Crystal, Space group, System, Method, Result, experiment
orthorhombic GdScS3, "Pnma, orthorhombic", -, DFT-r2SCAN, crystallographic density D_x 4.60 g/cm³; E_compound − E_competing phases -3 meV per atom; E_coh per atom 5.66 eV per atom, -
triclinic Ca(OF2)2(PF6)2, "P-1, triclinic", -, r²SCAN+rVV10, crystallographic density D_x 2.66 g/cm³; E_compound − E_competing phases 63 meV per atom; E_coh per atom 3.62 eV per atom, -
tetragonal Sr2Y3N3H4, "I4/mmm, tetragonal", -, DFT-r2SCAN, crystallographic density D_x 4.75 g/cm³; E_compound − E_competing phases 93 meV per atom; E_coh per atom 4.52 eV per atom, -
trigonal Ti3Ta2N4, "P-3m1, trigonal", -, DFT-r2SCAN, crystallographic density D_x 9.62 g/cm³; E_compound − E_competing phases 30 meV per atom; E_coh per atom 7.07 eV per atom; D(E_F) 0.38 per eV per atom, -
GeSiB5, C2, -, r²SCAN+rVV10, crystallographic density D_x 3.39 g/cm³; E_compound − E_competing phases 118 meV per atom; E_coh per atom 5.68 eV per atom, -
rhombohedral WAl2C2O, "R3m, rhombohedral", -, DFT-r2SCAN, crystallographic density D_x 6.96 g/cm³; E_compound − E_competing phases 535 meV per atom; E_coh per atom 6.07 eV per atom; D(E_F) 0.27 per eV per atom, -
YHF, P4/nmm, -, rev-vdW-DF2, crystallographic density D_x 4.79 g/cm³; E_compound − E_competing phases 59 meV per atom; D(E_F) 0.23 per eV per atom, -
trigonal Sb2Te2Se, "P-3m1, trigonal", -, r²SCAN+rVV10, crystallographic density D_x 6.09 g/cm³; E_compound − E_competing phases -9 meV per atom; E_coh per atom 2.83 eV per atom, -
Cu3InTe2I2, P-4m2, -, DFT-r2SCAN, crystallographic density D_x 5.84 g/cm³; E_compound − E_competing phases 34 meV per atom; E_coh per atom 2.92 eV per atom, -
tetragonal yttrium tungstate, "I41/a, tetragonal", -, DFT-r2SCAN, crystallographic density D_x 6.70 g/cm³; E_coh per atom 6.73 eV per atom, Y2W3O12 (Pbcn): density 4.4 g/cm³
rhombohedral TiSeS, "R3m, rhombohedral", spin polarization neglected, r²SCAN+rVV10, crystallographic density D_x 4.25 g/cm³; E_coh per atom 4.96 eV per atom, -
tetragonal K2HgSnTe4, "I-4, tetragonal", -, DFT-r2SCAN, crystallographic density D_x 4.68 g/cm³; E_compound − E_competing phases 44 meV per atom; E_coh per atom 2.46 eV per atom, -
trigonal BSb3N, "P321, trigonal", -, DFT-r2SCAN, crystallographic density D_x 5.60 g/cm³; E_compound − E_competing phases 36 meV per atom; E_coh per atom 4.24 eV per atom; D(E_F) 0.28 per eV per atom, -
monoclinic Y2Zr3N6, "C2/m, monoclinic", -, DFT-r2SCAN, crystallographic density D_x 5.73 g/cm³; E_compound − E_competing phases 62 meV per atom; E_coh per atom 6.75 eV per atom, -
MgCu2-type CaAl2, -, -, DFT-r2SCAN, crystallographic density D_x 2.47 g/cm³; E_compound − E_competing phases -31 meV per atom; E_coh per atom 3.46 eV per atom; D(E_F) 0.41 per eV per atom, density 2.405 g/cm³ (X-ray density)
ErHSe, P-6m2, -, DFT-r2SCAN, crystallographic density D_x 8.54 g/cm³; E_compound − E_competing phases -113 meV per atom, -
cubic ErZrRu2, "Fm-3m, cubic", -, r²SCAN+U, crystallographic density D_x 10.60 g/cm³; D(E_F) 0.38 per eV per atom, -
NbWC2, P-6m2, -, DFT-r2SCAN, crystallographic density D_x 11.38 g/cm³; E_compound − E_competing phases 227 meV per atom; E_coh per atom 7.59 eV per atom; D(E_F) 0.43 per eV per atom, -
orthorhombic Hf4Nb2O13, "Ima2, orthorhombic", spin polarization neglected, DFT-r2SCAN, crystallographic density D_x 9.14 g/cm³; E_coh per atom 7.41 eV per atom, -
trigonal Tl4PbBi3, "P3m1, trigonal", -, DFT-r2SCAN, crystallographic density D_x 10.45 g/cm³; E_compound − E_competing phases 13 meV per atom; E_coh per atom 2.26 eV per atom; D(E_F) 0.41 per eV per atom, -
Sr6PbFe4O10Br4Cl2, P-4m2, -, r²SCAN+U, crystallographic density D_x 4.80 g/cm³; E_compound − E_competing phases 48 meV per atom, -
trigonal AlGe2Si2As, "P3m1, trigonal", -, r²SCAN+rVV10, crystallographic density D_x 3.86 g/cm³; E_compound − E_competing phases 58 meV per atom; E_coh per atom 4.24 eV per atom, -
hexagonal BaAg4Cd, "P6/mmm, hexagonal", -, DFT-PBEsol, crystallographic density D_x 7.99 g/cm³; E_compound − E_competing phases 81 meV per atom; D(E_F) 0.42 per eV per atom, -
monoclinic CaGeTe2, "Pm, monoclinic", -, r²SCAN+rVV10, crystallographic density D_x 5.01 g/cm³; E_compound − E_competing phases 47 meV per atom; E_coh per atom 3.77 eV per atom, -
orthorhombic MgScGaS4, "Pnma, orthorhombic", spin polarization neglected, DFT-r2SCAN, crystallographic density D_x 3.06 g/cm³; E_coh per atom 4.48 eV per atom, -
monoclinic Pb6TiO8, "P21, monoclinic", -, DFT-r2SCAN, crystallographic density D_x 7.98 g/cm³; E_compound − E_competing phases 52 meV per atom; E_coh per atom 4.58 eV per atom, -
cubic Tl2GaSn(AsO4)3, "P213, cubic", -, DFT-r2SCAN, crystallographic density D_x 6.25 g/cm³; E_compound − E_competing phases 13 meV per atom; E_coh per atom 4.22 eV per atom, -
monoclinic Ga4SnO8, "C2/m, monoclinic", -, DFT-r2SCAN, crystallographic density D_x 5.81 g/cm³; E_compound − E_competing phases 10 meV per atom; E_coh per atom 4.90 eV per atom, -
rhombohedral AgBiTi2O6, "R3, rhombohedral", -, DFT-r2SCAN, crystallographic density D_x 7.07 g/cm³; E_compound − E_competing phases 52 meV per atom; E_coh per atom 5.45 eV per atom, -
cubic bismuth titanate, "I-43d, cubic", -, r²SCAN+U, crystallographic density D_x 6.17 g/cm³; E_compound − E_competing phases 40 meV per atom, "Bi4Ti3O12 (phase not stated): density 7.8 g/cm³ (single crystal, pycnometric)"
tetragonal TaGeSi, "I4mm, tetragonal", -, DFT-r2SCAN, crystallographic density D_x 10.19 g/cm³; E_compound − E_competing phases 146 meV per atom; E_coh per atom 5.74 eV per atom; D(E_F) 0.25 per eV per atom, -
monoclinic CsGa3S5, "P21/c, monoclinic", -, r²SCAN+rVV10, crystallographic density D_x 3.57 g/cm³; E_compound − E_competing phases -27 meV per atom; E_coh per atom 3.86 eV per atom, -